DFT results

Formula, Symmetry, System, Functional, Result
BaSi2, P4332, -, PET-MAD-S 1.6 (machine-learned potential), isotropic shear modulus μ (Hill approximation) 32.31 GPa; Hill-averaged Young's modulus 80.48 GPa; elastic tensor component C11 86.07 GPa; elastic tensor component C12 35.97 GPa; elastic tensor component C44 38.31 GPa; Poisson's ratio (Hill) 0.245
Li2ClBr, P4/mmm, "(110) surface, 10.7 Å film", DFT (PBEsol), calculated E_g^dir 5.438 eV